Calculated properties

gas-phase reaction SnCl3(acac) → SnCl2(acac) + Cl, acac: acetylacetonato by a collision-limit estimate on PBE0-D3(BJ) (remark: not checked against measurements) -> common logarithm of an upper bound on the high-pressure-limit rate constant in s⁻¹ at 200 °C -19.8, common logarithm of an upper bound on the high-pressure-limit rate constant in s⁻¹ at 300 °C -13.4, common logarithm of an upper bound on the high-pressure-limit rate constant in s⁻¹ at 400 °C -8.9
Si–N bond cleavage by aqueous HF2⁻ in the silicon nitride cluster model SiF3-N(SiH3)2, 3 further explicit waters, etchant at 1 mol/L, associative path by ωB97M-V/SMD//B3LYP-D4 (remark: this method missed its lab check; in ωB97M-V/SMD it lies below a neighboring minimum, so is no barrier from that side) -> Gibbs free energy of the first transition state (Si-F bond formation and H transfer) relative to the separated reactants at 25 °C 22.1 kJ mol⁻¹
dissociative electron attachment to gas-phase WH2F yielding F⁻ and WH2 by CCSD(T)//ωB97X-D3(BJ) (remark: not checked against measurements) -> 0 K thermochemical threshold energy 2.44 eV
Si in place of Al at the 180° domain wall on (21-30) in wurtzite AlN, an IDB* with a kink every 2½ cells, whose step moves those kinks, at +2% biaxial strain across the polar axis, charge +1, one defect per 82 Å² of wall by r2SCAN on r2SCAN+rVV10 geometries (remark: not checked against measurements) -> domain-wall motion barrier without the defect, for the same wall area 0.843 eV
reaction 2 Ru(dmbd)(CO)3(g) + 3 SiH3CH3(g) → Ru2Si3(s) + 15/2 C2H2(g) + 6 CO(g) + 23/2 H2(g), dmbd: 2,3-dimethylbutadiene by CCSD(T) with measured sublimation enthalpies and rev-vdW-DF2's formation energy of the solid -> enthalpy of reaction at 298 K 18.58 eV
monoclinic HfO2(010) between TiN(001) electrodes with 3.7 more O per nm², O atom (bonded to 1 Al at 1.84 Å and 2 Hf at 2.04 to 2.22 Å; bonded to the added Al; 2.0 Å into the monoclinic HfO2(010) from the electrode's outer plane) at Al on Ti's site (in the electrode's outer plane) in a stack by r2SCAN ΔSCF (remark: atoms' shifts narrowly missed their lab check; one small model of the interface) -> O 1s core-level shift relative to the same atom in the defect-free structure 0.27 eV
Sb6/MoS2 monolayer, freestanding, with 1 in 16 top S atoms vacant, lowest form found, unreacted with the surface by rev-vdW-DF2 (remark: the same calculation in r2SCAN+rVV10 missed its lab check; each separated part has a vacancy of its own) -> Eb/n relative to isolated adatoms (positive = attractive) -0.56 eV, dissociation energy for loss of one atom as an isolated adatom -0.38 eV, binding energy relative to separate adsorbed clusters of 4 and 2 atoms (positive if bound) 0.83 eV, binding energy relative to separate adsorbed clusters of 3 and 3 atoms (positive if bound) 1.42 eV
bare RuAl (110) substrate, Cl atom (in Cl3MoO; bonded to Mo) of reacted MoOCl4 (split into Cl3MoO (on Al and Ru) and Cl (on Al and Ru)), coverage 1.00 per nm² by PBEsol ΔSCF on r2SCAN+rVV10 geometries (remark: its lab check passed, but had no case like this; other products may be lower) -> Cl 2p3/2 core-level binding energy relative to EF (calibrated against one experimental peak) 198.08 eV
amorphous Si3N4 with surface densities of 4.3 NH2 and 4.3 NH per nm², reaction N-H* + Ru(EtCp)2 → N-Ru(EtCp)* + EtCpH (Ru(EtCp)2 = bis(ethylcyclopentadienyl)ruthenium) at a full inhibitor layer of butyltrihydroxysilane (bound by Si(nBu)(OH)3 + NH2* → SiC4H11O3* + NH3; 3.4 per nm²), less one molecule per cell,, 1.16 nm² cell, gas at 10 Pa by transition-state theory on rev-vdW-DF2//r2SCAN+rVV10 (remark: not checked against measurements; an unconfirmed saddle; its edge-sharing tetrahedra may be unusually reactive; one patch of a glass that a learned potential made; the reference layer relaxed to a lower form; the separated products may be too high; the slab has a lower form; with estimated vibrations) -> log10 of the net rate per site in s⁻¹ at 150 °C, ignoring competing reactions -29.6, log10 of the net rate per site in s⁻¹ at 250 °C, ignoring competing reactions -24.2, log10 of the net rate per site in s⁻¹ at 350 °C, ignoring competing reactions -20.5
first transition state in the aqueous cleavage of the Si-O bond of Si(OH)2-O in the ring Si(OH)2O(SiH2O)3 (a cluster model of SiO2) by acid hydrolysis with H3O⁺, 3 further explicit waters, etchant at 1 mol/L, associative path; at this point: Si-O forms by ωB97M-V/SMD//B3LYP-D4 -> Si-O Wiberg bond order (bond to the leaving group) 0.65, net atomic charge of the silicon centre from intrinsic atomic orbitals 1.91 e, IAO atomic charge on the departing O atom -1.02 e, WBI(Si–O, forming) 0.21
gas-phase dissociative ionization e⁻ + Si(OH)(OtBu)3 → Si(OtBu)3 + OH⁺ + 2 e⁻ by PBE0-D3(BJ)//ωB97X-D3(BJ) (remark: not checked against measurements) -> 0 K thermochemical threshold energy 18.60 eV
atomic Cl adlayer on Ru(0001), 1.02 nm² cell by rev-vdW-DF2 -> work function Φ at 1.0 nm⁻² 5.22 eV, q_Bader per adsorbate (average, 1.0 nm⁻²) -0.44 e, work function Φ at 2.9 nm⁻² 5.09 eV, q_Bader per adsorbate (average, 2.9 nm⁻²) -0.44 e, work function Φ at 3.9 nm⁻² 5.07 eV, q_Bader per adsorbate (average, 3.9 nm⁻²) -0.44 e
S substituting for Al at the coincidence interface of Al3Sc(111) with two sheets of graphene, one solute atom per 0.87 nm², matched at 3:16 surface cells, rotated by 30°, graphene strained by 1.8% and 1.8% by RPBE+D4 (remark: not checked against measurements; an idealized interface, with no sites tried inside the graphene) -> segregation energy at the most stable site, relative to a substitutional site in bulk Al3Sc (negative = favorable segregation) -1.66 eV
gas-phase dissociation InMe3(NH3)⁻ (in loosely held pieces) → InMe3⁻ + NH3 by ωB97M-V//ωB97X-D3(BJ) (remark: not checked against measurements; the ion is at best metastable; a dipole-bound anion wouldn't show in this basis) -> dissociation energy D_0 0.19 eV
amorphous oxide with a metal composition of In:Ga:Zn = 1:1:2, In atom (neighbours O at 2.06, 2.09, 2.20, 2.21, 2.28 and 2.29 Å; nearest metal Ga at 2.90 Å), defect-free, quenched sample 4 by LAK ΔSCF on r2SCAN geometries (remark: not checked against measurements; a learned potential made the glass) -> In 3d core-level binding energy shift relative to the In average in the defect-free film -0.19 eV
alpha-quartz GeO2, germanium-site tungsten, with the pure elements as reservoirs by HSE06 (remark: a hybrid suits this metal reservoir poorly; not checked against measurements) -> E_form (EF at midgap) -0.49 eV, defect charge state q (EF at midgap) 2 e, formation energy in the +2 charge state with the Fermi level at the valence band maximum -6.35 eV, formation energy in the +1 charge state with the Fermi level at the valence band maximum -2.99 eV, formation energy in the 0 charge state with the Fermi level at the valence band maximum 1.91 eV
[CuI(H2O)3](aq), distorted tetrahedral, singlet by ωB97M-V/SMD//B3LYP-D4 with no outer waters -> IAO charge on Cu 0.62 e, IAO atomic charge of the iodine ligand -0.77 e, mean net charge per inner-sphere water molecule in the intrinsic atomic orbital basis 0.05 e, intrinsic atomic orbital (IAO) charge of the most positive hydrogen 0.425 e
rutile phase of TiO2, (101) film strained 50% of the way to the lattice of WO2, space group P1, the ideal rutile cell's axes by LDA (remark: not checked against measurements) -> length of lattice vector a 4.572 Å, b-axis lattice constant 4.706 Å, lattice constant c 2.902 Å, volume per formula unit 31.20 Å3, max(abs(α − 90°), abs(β − 90°), abs(γ − 90°)) 1.9 °
CoAl (space group Pm-3m, no. 221), bound C–vacancy pair, with the vacancy on the Al site,, C next to 4 Co and 1 Al by RPBE on rescaled r2SCAN geometries (remark: not checked against measurements; run without spin, though r2SCAN would give the crystal moments) -> Eb of interstitial C to the vacancy (no ZPE, Eb > 0 for attraction) 2.08 eV, zero-point-corrected vacancy binding energy E_bind of interstitial C (ZPE from r2SCAN, positive when binding is favorable) 2.11 eV
single Ga adatom on suspended graphene with a six-atom vacancy formed by removing one hexagonal ring by r2SCAN+rVV10 (remark: not checked against measurements; the atom falls into the opening, which then holds it; leaving the opening costs more) -> out-of-plane migration barrier through the layer from the landing site 0.00 eV
2H-MoSe2, molybdenum-site hafnium by r2SCAN+rVV10 (remark: the spin is unsure) -> number of unpaired electrons in the -1 charge state 1, number of unpaired electrons in the -2 charge state 0.0, Hf site-projected magnetic moment inside the PAW augmentation sphere, defect charge -1 0.07 Bohr magnetons
amorphous oxide with a metal composition of In:Ga:Zn = 1:4:1, O atom (neighbours Ga at 1.83 Å (which has 4 O), Ga at 1.86 Å (4 O); H at 2.22 Å; 2.22 Å from the defect) at interstitial H (charge 0; as H on metal; nearest metals Zn at 1.7 Å, Ga at 2.1 Å, Ga at 2.6 Å, Ga at 2.7 Å and Ga at 3.1 Å) by r2SCAN (remark: a learned potential made the glass; this form is never the stable one in HSE06) -> site-projected s spin magnetisation (PAW sphere) 0.004 electrons, spin-up minus spin-down p occupancy of the atom's PAW sphere 0.077 electrons
an isolated pair of neutral Pd and Ag atoms, lowest electronic state found, spin-unrestricted by scalar-relativistic MP2 (remark: unlike r2SCAN's) -> N↑ − N↓ at 1.2 Å separation 3
α-cristobalite SiO2(101) with 4.9 single silanols per nm², reaction O-AlMe2* + H2O → O-AlMe(OH)* + CH4 (co-reactant's ligand exchange; following O-H* + AlMe3 → O-AlMe2* + CH4; the grafted Al is bonded to one O and one OH of the surface), 1.63 nm² cell by rev-vdW-DF2//r2SCAN+rVV10 (remark: not checked against measurements; includes a rearrangement after desorption) -> desorption energy of the volatile product -0.29 eV
gas-phase reaction Si2H6 → SiH4 + SiH2 by PBE0-D3(BJ) (remark: the same calculation in ωB97M-V missed its lab check) -> ΔH_298K of reaction 246.4 kJ mol⁻¹, reaction entropy ΔS at T = 298 K and p = 1 bar 138 J/(mol K)
wurtzite GaN (space group P63mc, no. 186), interstitial boron atom by r2SCAN with HSE06 band edges (remark: a lower state may be missing; a charge may not be stable; an unsure finite-size correction; the host's gap may be too narrow) -> (+/3+) transition level above the valence band 1.86 eV, (+/3+) transition level below the conduction band 1.35 eV
decomposition of AlH(CH3)2* to Al(CH3)2* + H* over Al/Ni-terminated NiAl(110) in the presence of coadsorbed CO (8.5 nm⁻²), 0.94 nm² cell by RPBE//rev-vdW-DF2 (remark: the products may have a lower form, or attract) -> ETS − E(separately adsorbed products) 0.77 eV
monoclinic HfO2, hafnium-site iron, net spin 4 μB at charge 0 and 5 μB at charge -1 by r2SCAN (remark: the spin is unsure; the host also self-traps holes; from an extrapolated curve; such barriers missed their lab check, and real ones can be far lower) -> classical hole-capture energy barrier from the crossing of the configuration-coordinate curves, initial charge -1 0.02 eV, ΔEb for h⁺ capture (Marcus), initial charge state -1 0.03 eV
gas-phase reaction MoO2Br2 + SiF(OSiH3)3 → MoO(OSi(OSiH3)3)Br2F, second reactant: a molecular model of a fluoride; surface modeled: silica by ωB97M-V//ωB97X-D3(BJ) -> κ_Eckart (highest TS, 100 °C) 1, κ_Eckart (highest TS, 200 °C) 1, κ_Eckart (highest TS, 300 °C) 1, κ_Eckart (highest TS, 400 °C) 1
filled skutterudite Co4SnSb12, r2SCAN structure by r2SCAN+SOC + Boltzmann transport with a constant mean free path (remark: the same calculation in r2SCAN missed its lab check) -> normal Hall coefficient at 295 K (low field, negative for n-type conduction) -6.78 ×10⁻¹⁰ m³/C
w-AlN, aluminum-site boron, net spin 1 μB at charge +1 and 0 μB at charge 0 by DD-r2SCAN (remark: such values missed their lab check) -> vertical transition energy for radiative electron capture, initial charge state +1 3.99 eV, vertical photoionization energy for hole emission from charge state +1 2.66 eV
near-surface outward diffusion of atomic N in the Al-terminated Al3Ta(110) slab, 1.4 N atoms/nm², from its most stable site up to 2.15 Å deep to that on the surface by RPBE + harmonic transition-state theory on rescaled rev-vdW-DF2 geometries and vibrations (remark: not checked against measurements; a lower route may have been missed) -> log₁₀(k/s⁻¹) at 200 °C 4.5, log₁₀(k/s⁻¹) at 300 °C 5.9, log₁₀(k/s⁻¹) at 400 °C 6.9